DFT results

Calculations on PbIn5Cu4Ti6 (Amm2) with HISS (remark: doubtful: the cell and its end members may not have kept one structure) yield an energy relative to the composition-weighted average of Ti3Cu2In3 and Ti3Cu2Pb3 in their P-62m forms of 4.154 meV atom⁻¹.